Compound; Symmetry; Method; Volume per atom [Å^3/atom]
Sc2In2P3F3; C2; PET-MAD-S 1.6+D3(BJ) (machine-learned potential); 20.1